Calculated properties

rhombohedral Sc2GeSe4 (R-3m); DFT-r2SCAN; magnetization M: 0.00 μB per atom
tetragonal Cs2SrGeO4 (I-4); DFT-r2SCAN; magnetization M: 0.00 μB per atom